RPBE gives Cu diffusion in bulk fcc Rh (remark: the same calculation in r2SCAN missed its lab check) an energy of substitutional Cu relative to the lowest-energy Cu configuration there of 0.00 eV and an energy of the Cu–vacancy pair on the Rh lattice sites above the Cu ground-state configuration there of 1.67 eV.